Calculated properties

When Co<sub>3</sub>RuTaTi (R3m) is calculated with DFT-r2SCAN, the unit cell dimension a is 4.728 Å, the lattice parameter c is 11.98 Å, the mass density is 10.88 g/cm3, the nearest-neighbor distance averaged over all atoms is 2.504 Å and the average distance from Co to its 6 nearest neighbors is 2.382 Å.
When RuPdBaGe<sub>2</sub> (I-4m2) is calculated with DFT-r2SCAN, the unit cell dimension a is 4.196 Å, the lattice parameter c is 12.35 Å, the mass density is 7.486 g/cm3, the nearest-neighbor distance averaged over all atoms is 2.660 Å and the average distance from Ge to its 4 nearest neighbors is 2.456 Å.
When CuNb<sub>5</sub> (Cmmm) is calculated with DFT-r2SCAN, the unit cell dimension a is 4.524 Å, the lattice parameter b is 13.37 Å, the lattice parameter c is 3.372 Å, the mass density is 8.602 g/cm3, the nearest-neighbor distance averaged over all atoms is 2.761 Å and the average distance from Cu to its 14 nearest neighbors is 2.976 Å.
We ran DFT-HSE06 on Cd<sub>2</sub>MgCaBa<sub>2</sub>Sb<sub>2</sub>As<sub>2</sub> (Cm) and found that its unit cell dimension a is 18.54 Å, its lattice parameter b is 4.510 Å, its lattice parameter c is 7.134 Å, its mass density is 5.329 g/cm3, its nearest-neighbor distance averaged over all atoms is 2.953 Å and its conventional-cell β is 90.51 deg.